{"formula": "one H2 molecule on free-standing monolayer h-BN with a single B vacancy", "case": "noncovalently adsorbed", "xc": "r2SCAN+rVV10", "remark": "the molecule can also react with the sheet", "center-of-mass height h_COM measured from the sheet midplane [Å]": 2.77, "centre-of-mass distance from the centre of the defect measured parallel to the sheet [Å]": 0.71, "acute angle between the molecule's axis and the sheet's normal [degrees]": 33, "Bader charge of the molecule [e]": 0.00, "shortest H(molecule)–N(sheet) distance [Å]": 2.97, "shortest H(molecule)–B(sheet) distance [Å]": 3.25}